Simulation summary

- CsK2P (Fm-3m), K monovacancy: a hydrogen-like model (on r²SCAN+rVV10's band mass) (remark: a hydrogen-like estimate) acceptor level position above Ev 0.05 eV, deepest defect energy level (above the VBM or below the CBM, whichever is closer) 0.05 eV